Calculated properties

He migration by the interstitial mechanism in ZrSiO4 [I41/amd] (path: the lowest for long-range travel along one line, charge 0) was studied in r2SCAN (remark: not checked against measurements), where its diffusion barrier at -1.5% volume change under isotropic (hydrostatic) strain equals 0.057 eV, its diffusion barrier at +1.5% volume change under isotropic (hydrostatic) strain equals 0.047 eV, its migration energy at -2% biaxial strain in the (001) plane equals 0.074 eV, its migration energy at +2% biaxial strain in the (001) plane equals 0.035 eV, its activation energy for migration in the most favorable orientation, uniaxially stressed along [100] to -1% strain equals 0.081 eV and its activation energy for migration in the most favorable orientation, uniaxially stressed along [100] to +1% strain equals 0.069 eV.
Within HISS, N on C's site next to a vacancy of Si in 4H-SiC [P63mc] (on the hexagonal site of C and the quasi-cubic site of Si, net spin 2 μB at charge -1 and 1 μB at charge -2) (remark: such values missed their lab check) is found to have a free-to-bound emission linewidth at 0 K (electron capture in charge state -1) of 0.42 eV and a luminescence band width at 0 K for capture of a hole by the defect with charge -2 of 0.40 eV.
Ni(CH2CHCH2)2 adsorbed on Ni/Si-terminated NiSi(111) precovered with 2.6 N(CH3)2 per nm² (1.16 nm² cell) was studied in RPBE//rev-vdW-DF2 (remark: the same calculation in rev-vdW-DF2 missed its lab check on clean surfaces; the layer rearranges into a higher form than its reference, and a lower one may exist; it binds differently on the clean surface), where its coverage-induced change in adsorption energy from the clean surface (positive if weaker) equals 2.53 eV.
An O atom (bonded to 1 In and 2 Ga; 3.92 Å from the defect) at an O vacancy holding two H (charge +2; as one H on metal and a hydroxyl; the missing O was bonded to 1 In, 1 Ga and 1 Zn; nearest metals Zn at 1.9 Å, Ga at 1.9 Å, In at 2.3 Å, Ga at 3.3 Å and In at 3.7 Å) in amorphous 3:2:1 indium-gallium-zinc oxide was studied in r2SCAN (remark: such values missed their lab check; a learned potential made the glass), where its C_Q(¹⁷O) equals 4.92 MHz and its asymmetry parameter η of the electric field gradient tensor equals 0.21.
Within PBEsol + non-self-consistent spin-orbit coupling on rescaled r2SCAN geometries, a freestanding 1.6 nm thick membrane with (110) surface orientation, made of tetragonal ditantalum silicide [I4/mcm, no. 140] (15 atomic planes, Ta termination top and bottom, bulk-truncated d12(Ta–Si) = 0.75 Å, 300 K, I ∥ [11̄1̄]) (remark: not checked against measurements) is found to have a width-normalised Sharvin conductance GSh/W of 9.55 G₀/nm, a Sharvin conductance per unit area of 0.465 ×10¹⁵ S/m², a ballistic conductance per unit area normalised by its bulk value of 1.58 and an electrical conductivity normalized to the bulk value for the same constant relaxation time of 1.12.
The reaction HI(g) → I(surface) + 1/2 H2(g) on TiN(100) surface carrying 2.8 adsorbed iodine atoms per nm², with no adsorbates beforehand (cell area 0.71 nm²) was studied in rev-vdW-DF2//r2SCAN+rVV10 (remark: not checked against measurements), where its integral reaction energy at this coverage, averaged from zero coverage equals -1.67 eV.
Within CCSD(T)//ωB97X-D3(BJ), the bimolecular gas-phase exchange MoHF₅ + SiH₄ → MoH₂F₄ + SiH₃F (remark: not checked against measurements; a species has a lower, rearranged form) is found to have an enthalpy of reaction at 298 K of -81.8 kJ/mol.
A C atom (bonded to H and 2 C, and to 2 W of the surface) of intact adsorbed tricarbonyl(1,3-cyclohexadiene)ruthenium on bare W(110) (coverage 0.88 per nm²) was studied in r2SCAN+rVV10 (remark: partly dissociated, with a bond stretched by over 18%), where its C–H bond length equals 1.14 Å, its minimum bond distance r_min(C–C) equals 1.46 Å, its upper end of the C–C bond-length range equals 1.50 Å, its minimum C–W bond distance to the substrate equals 2.22 Å, its maximum C–W bond distance to the substrate equals 2.51 Å and its height z (z = 0 at the top heavy atom of the adsorbate-free surface) equals 2.0 Å.
Within r2SCAN+rVV10//rev-vdW-DF2, the reaction Ru(chd)(CO)3* → Ru(cyclo[CH2CHCHCHCHCH])(CO)3* + H* on Al-terminated RuAl(100) precovered with 4.3 C2H5 per nm² (1.61 nm² cell, chd: 1,3-cyclohexadiene) (remark: the same calculation in rev-vdW-DF2 missed its lab check on clean surfaces' barriers; the barrier may be too high, as the path starts above the reactants' lowest state; no saddle was found on the path; it binds differently on the clean surface) is found to have a coverage-induced shift of the proposed path's energy maximum (vs. clean surface, gas-phase reference) of 1.96 eV.
Within PBEsol, P on Si's site near Si on Ni's site in orthorhombic dinickel silicide [Pnma, no. 62] (replacing one 4c Ni atom whose nearest neighbor is Si at 2.29 Å) (remark: not checked against measurements) is found to have a formation energy referenced to P_Ni, for the Wyckoff 4c Ni site with nearest-neighbor Si at 2.29 Å of -0.30 eV.
Ga on Al's site next to Ge on Al's site in wurtzite AlN [P63mc] (charge 0, spin 1/2, about Cs symmetry, nucleus: N with 4 Al at 1.88 to 1.89 Å, 4.8 Å from the atom with the most spin) was studied in PBEsol on HSE06 geometries (remark: this charge is never the stable one; rough, as it's sensitive to the k-mesh), where its isotropic ¹⁴N hfcc equals 12.3 MHz and its ¹⁴N anisotropic hyperfine constant b (A∥ = a + 2b) equals 0.28 MHz.
Within harmonic transition-state theory on r2SCAN+rVV10//rev-vdW-DF2, the reaction Sc(MeCp)3* + H* → Sc(MeCp)2* + MeCpH* on Sc/Si-terminated ScSi(010) (axes c < a < b) (MeCpH: 1-methylcyclopentadiene) (remark: the same calculation in rev-vdW-DF2 missed its lab check on barriers; an adsorbed state has a lower form, perhaps behind a barrier; the saddle is only one stage's, and another may be higher; DFT didn't follow the whole path) is found to have a log₁₀(k1/s⁻¹), forward step, per site with θ = 1 for each adsorbed reactant, T = 200 °C of -0.1, a log₁₀(k1/s⁻¹), forward step, per site with θ = 1 for each adsorbed reactant, T = 300 °C of 2.2 and a log₁₀(k1/s⁻¹), forward step, per site with θ = 1 for each adsorbed reactant, T = 400 °C of 3.9.
Within HSE06, Zr on Mg's site in MgZnSe2 [P-4m2] (an ordered alloy, with the pure elements as reservoirs) (remark: a hybrid suits this metal reservoir poorly; not checked against measurements) is found to have a ΔHf (EF = E_VBM + Eg/2) of 0.92 eV, a q minimizing the formation energy E_f(q) at EF = Eg/2 above the VBM of 2 e, a defect formation energy of the +2 charge state for EF at the valence band edge of -2.02 eV, a defect formation energy of the +1 charge state for EF at the valence band edge of -0.49 eV and a defect formation energy of the 0 charge state for EF at the valence band edge of 2.15 eV.
a free-standing (011) slab of polar orthorhombic (Pca21) HfO₂ with 6 cation layers (c as the polar axis, uptake of 3 H₂O per surface plus transfer of 1 H⁺ from the positive to the negative surface, cell area 37 Å²) was studied in PBEsol on r2SCAN+rVV10 geometries (remark: not checked against measurements; the bare film is only metastable), where its E_ads(H₂O) per cell vs. the bare slab (negative = favourable) equals -9.658 eV.
the gas-phase dissociation LaCl3(OMe2) → LaCl2(OMe2) + Cl was studied in CCSD(T)//ωB97X-D3(BJ) (remark: not checked against measurements), where its BDE at 0 K equals 5.52 eV.
An F atom (in F5Mo; bonded to Mo; F-Mo 1.85 Å) of reacted MoF6 (split into F5Mo (on O and Sn) and F (on Sn)) on bare r-SnO₂(110) (rutile phase) (adsorption density 0.78 nm⁻²) was studied in r2SCAN+rVV10 (remark: other products may be lower), where its height z (z = 0 at the top heavy atom of the adsorbate-free surface) equals 3.1 Å.
Si-O bond breaking by H₃PO₄ in aqueous solution at the Si(OH)-O corner of a Si₄O₆ cage otherwise decorated with H, modelling SiO₂ (associative attack at 1 molar etchant, with 3 more water molecules included explicitly) was studied in r2SCAN-D4/SMD//B3LYP-D4 (remark: this method missed its lab check), where its relative Gibbs energy of the pre-reactive complex (25 °C, separated reactants as zero) equals 9.0 kJ/mol, its Gibbs energy of activation Δ‡G for TS1 measured from the isolated reactants (formation of the Si-O bond, 25 °C) equals 34.1 kJ/mol, its free energy of the adduct intermediate relative to the isolated reactants at 25 °C equals 23.7 kJ/mol, its Gibbs free energy of TS2 (Si–O bond cleavage with H transfer) relative to the separated reactants at 25 °C equals 43.2 kJ/mol and its product-complex free energy at 25 °C, referenced to the free reactants equals -58.8 kJ/mol.
The reaction Se-Se + HF → Se-F + H-Se of one molecule with one Se-Se bond in As₂Se₃ glass (at one 2.35 Å bond picked for a low transition state, for a low product and as typical, with the attacked Se bonded to 1 Se and 1 As, and the leaving Se to 1 Se and 1 As at an angle of 101° to the bond) was studied in r2SCAN+rVV10 (remark: not checked against measurements; a learned potential made the glass), where its insertion energy of the intact molecule from the gas phase to a site beside the bond in the empty glass equals -0.31 eV.
Within r2SCAN+rVV10, the reaction Hf-N + H2 → Hf-H + H-N of one molecule with one Hf-N bond in Hf₂Si₂O₅N₂ glass (at one 2.05 Å bond picked for a low product, with the attacked Hf bonded to 3 N and 3 O, and the leaving N to 1 Si and 2 Hf at angles of 116° and 130° to the bond, with the molecule beside it, before it reacts) (remark: a learned potential made the glass) is found to have a Bader effective charge of the Hf being attacked of 2.54 e, a QTAIM charge of the leaving N atom of -1.93 e, a Bader charge on the attacking H atom of the molecule of 0.05 e and an atoms-in-molecules (AIM) net charge of the transferred hydrogen of -0.06 e.
the reaction Co(acac)3* → Co(acac)2* + acac* on Si-terminated CoSi2(111) precovered with 4.0 Si per nm² (1.49 nm² cell, acac: acetylacetonate) was studied in harmonic transition-state theory on RPBE//rev-vdW-DF2 (remark: DFT didn't follow the whole path; the reactant is unbound in this method, so this means little), where its log10(k1/s⁻¹), forward step, T = 200 °C equals 10.6, its log10(k1/s⁻¹), forward step, T = 300 °C equals 10.9 and its log10(k1/s⁻¹), forward step, T = 400 °C equals 11.1.
Within HSE06 on r2SCAN geometries, the O atom (of those within 4 Å) whose 1s level changes most at an O vacancy holding one H (charge -1; with two electrons trapped on metals) in indium zinc oxide (amorphous, 1 In per 2 Zn) (remark: such values missed their lab check; a learned potential made the glass; most sites may ionize in a larger cell; some sites include a lasting rearrangement of the glass; most sites are probably less stable than at charge +1) is found to have a 6-site mean of the magnitude of C_Q = eQV_zz/h for O-17 bound to 1 In and 3 Zn of 2.61 MHz and a size of the quadrupole coupling C_Q of ¹⁷O, mean over the 3 sites where it's bonded to 4 Zn of 2.56 MHz.
Within LAK on r2SCAN geometries, a Zn atom (bonded to 4 O; 3.54 Å from the defect) at an O vacancy (charge +2; the missing O was bonded to 2 In and 2 Zn; nearest metals In at 2.4 Å, In at 2.5 Å, Zn at 2.6 Å, Zn at 2.6 Å and Zn at 3.4 Å) in indium zinc oxide (amorphous, 1 In per 5 Zn) (remark: such values missed their lab check; a learned potential made the glass) is found to have a C_Q(⁶⁷Zn) of -16.5 MHz.
The etch step *Ga + *NH + HCl(g) + H2O(g) → *Ga-Cl + *NH-H + H2O(g) (HCl splitting its H-Cl bond over Ga and NH, with H2O as the proton's relay) on GaN(101̄0) surface with one terminal Ga-F bond per top-layer Ga and one terminal N-H bond per top-layer N (in-plane cell area of 0.99 nm²) was studied in transition-state theory on HSE06-D3(BJ)//r2SCAN+rVV10 (remark: not checked against measurements; a barrierless path may exist; the products lie above the transition state), where its decadic logarithm of the barrier-crossing rate constant in s⁻¹ from the adsorbed state at 25 °C equals -21.8, its decadic logarithm of the barrier-crossing rate constant in s⁻¹ from the adsorbed state at 250 °C equals -8.1 and its decadic logarithm of the barrier-crossing rate constant in s⁻¹ from the adsorbed state at 600 °C equals -1.0.
Within r2SCAN, the Cl-Cl pair (Cl_Se–Cl_Se) in 2H-tungsten diselenide [P6₃/mmc, no. 194] (2H polytype, at the measured lattice, charge -1, C2v but nearly D3h symmetry, local vibrational mode: the only one, in a phonon gap) (remark: its lab check passed, but had no case like this) is found to have a harmonic wavenumber ν̃ of 157 cm^-1 and a harmonic wavenumber (³⁷Cl in place of ³⁵Cl at both of the defect's Cl) of 155 cm-1.
Within HSE06-D3(BJ)//r2SCAN+rVV10, the etch step (*NH)2(*O)SiF + H(g) → (*NH)2SiHF + *O• (H• breaking the Si-O back bond, from the Si side; NH in place of two of the site's O neighbours) on α-cristobalite SiO₂ cut along the (101) plane and hydroxylated to 4.9 Q³ Si–OH groups per nm² (in-plane cell area of 1.63 nm²) (remark: not checked against measurements) is found to have an E_ads = E(surface + reactant) − E(surface) − E(reactant) of -0.05 eV and a ΔE (separated reactants → product) of 2.17 eV.
the reaction Pt(MeCp)* → Pt(cyclo[C(CH2)CHCHCHCH])* + H* on Pt(111) was studied in harmonic transition-state theory on optB88-vdW//rev-vdW-DF2 (remark: the same calculation in rev-vdW-DF2 missed its lab check on barriers; the barrier may be too low, as DFT didn't follow the whole path), where its log10(k1/s⁻¹), forward step, T = 200 °C equals 5.4, its log10(k1/s⁻¹), forward step, T = 300 °C equals 6.6 and its log10(k1/s⁻¹), forward step, T = 400 °C equals 7.5.
Within r2SCAN, the Zr-F pair (Zr_La–F_O) in hexagonal lanthana [P3̄m1, no. 164] (charge q = 0, host site O (CN 6, d(O–La) = 2.73 Å)) (remark: such values missed their lab check, which had only other elements) is found to have a La 3d XPS binding energy shift from the pristine host (initial-state approximation, one atom 5.1 Å away from the defect center) of -0.13 eV.
Within HSE06 on r2SCAN geometries, an O atom (bonded to 1 Ga and 2 Zn; 3.96 Å from the defect) at an O vacancy holding one H (charge +1; as H on metal; the missing O was bonded to 2 Ga and 1 Zn; nearest metals Ga at 1.8 Å, Ga at 2.7 Å, Zn at 3.0 Å, Zn at 3.5 Å and Ga at 3.6 Å) in gallium zinc oxide (amorphous, 1 Ga per 1 Zn) (remark: such values missed their lab check; a learned potential made the glass) is found to have a C_Q(¹⁷O) of 5.57 MHz.
Within rev-vdW-DF2, the band of the twist of CH2 bonded to two C (mixed with the rock of CH3 bonded to C; one mode per cell) at the reacting site after the step Si-H* + Ru(EtCp)(dmpd) → Si-Ru(EtCp)* + Hdmpd (dmpd = 2,4-dimethylpentadienyl) on Si(100)-(2×1) with the dangling bond of each dimer atom saturated by H (simulation cell of 1.2 nm²) (remark: the product may have lower forms) is found to have a band position (harmonic approximation) of 1241 cm^-1.
Within r2SCAN on HSE06 geometries, a Re dopant on a Si site in zinc-blende SiGe [F4̄3m, no. 216] (an ordered alloy, charge 0, spin 1/2, about D2d symmetry, nucleus: Si with 4 Ge at 2.40 Å, 7.86 Å from the atom with the most spin, mean of 8 alike) is found to have a net unpaired spin inside the atomic Voronoi polyhedron of 0.002 electrons.
Within r2SCAN, cubic scandium trialuminide [Pm3̄m, no. 221] (L1_2 structure, equibiaxial tension in the (100) plane with equal in-plane strains, free along the normal) (remark: not checked against measurements; approximate; only a few wavevectors were tested) is found to have a Cauchy stress at the first lattice instability (elastic type) of 11.8 GPa and a biaxial ε_eng at instability onset of 8.4 %.
Within PBEsol on HSE06 geometries, the Ca-Al pair (Ca_Ga–Al_Ga) in beta-gallium(III) oxide (charge +1, spin 1, on the Ga site with 6 O at a mean 2.00 Å and the Ga site with 6 O at a mean 2.00 Å, about C1 symmetry, nucleus: O with 2 Ga at 1.90 to 2.07 Å and 1 Ca at 2.31 Å, with the most spin) is found to have an isotropic hyperfine parameter a for ¹⁷O of -12.5 MHz, an anisotropic part b of the ¹⁷O hyperfine interaction (A∥ = a_iso + 2b) of -39.4 MHz, a ¹⁷O quadrupolar coupling constant CQ of -7.31 MHz and a net unpaired spin inside the atomic Voronoi polyhedron of 0.540 electrons.